DFT results

formula; case; theory; remark; segregation energy from the same sort of site in bulk NiSi (negative if bound) (most stable site) [eV]
substitutional W (Si site) at the (011) twin boundary of NiSi in the MnP structure; solute coverage of 1.51 nm⁻²; DFT (PBEsol); not checked against measurements; -0.02